Simulation summary

Task: estimate the LDA result for the rhenium iridium boride ReIr₂B₂ [I4/mmm, tetragonal].
Answer: net magnetic moment 0.00 μB per atom